When the pair of substitutional As on the Si site and off-centre substitutional O on the Ni site in orthorhombic nickel silicide NiSi (Pnma) (MnP-type lattice, 96-site simulation cell, pair at r = 4.28 Å, nominal site separation 3.93 Å, coordination shells share no host atoms, 3 Si around O) is calculated with r2SCAN, the minimum O-Si distance is 1.73 Å and the O off-site displacement is 1.15 Å.